We ran LAK on NiAg3 (P4/mmm) (-1.5% uniaxial strain along [110], other dimensions held) (remark: doubtful) and found that its mean density of states in a window of roughly ±0.2 eV centred on EF is 0.480 states/eV per atom. We ran DFT-r2SCAN on an atomically thin sheet of zirconium(IV) selenide and found that its ionization energy is 5.85 eV. When Ge2P2Te5 (P-3m1) is calculated with r2SCAN+rVV10, the mass density is 5.947 g/cc, the mean distance to the closest neighbouring atom is 2.841 Å, the lattice parameter along the a axis is 4.037 Å, the c-axis lattice parameter is 16.72 Å and the P-site bond length averaged over the 6 nearest neighbours is 2.834 Å. We ran DFT-PBE on MoSi2C3 (Imm2) and found that its mean density of states in a window of roughly ±0.2 eV centred on EF is 0.463 states/eV per atom. When Al4TeSeS2 (P3m1) (P3m1 order with 25% unlike pairs) is calculated with PBE+D3(BJ), the volume is 24.3 Å^3/atom. We ran DFT-PBE on Pt2Pd2GeSi3 (Pm) (-0.5% biaxial strain in the (001) plane) and found that its lattice parameter along the a axis is 5.664 Å, its unit-cell parameter b is 3.570 Å, its c-axis lattice parameter is 6.155 Å, its mass density is 10.14 g/cc, its mean distance to the closest neighbouring atom is 2.449 Å and its shortest bond length from Si to its first coordination sphere is 2.410 Å. We ran rev-vdW-DF2 on PdWS3Se (P3m1) and found that its mass density is 6.756 g/cc, its mean distance to the closest neighbouring atom is 2.433 Å, its lattice parameter along the a axis is 3.390 Å, its c-axis lattice parameter is 11.50 Å and its Pd-site bond length averaged over the 6 nearest neighbours is 2.431 Å. We ran SevenNet-0 (machine-learned potential) on hexagonal close-packed platinum and found that its minimum optical phonon frequency ω_min at the Γ point (imaginary modes negative) is 56.03 1/cm.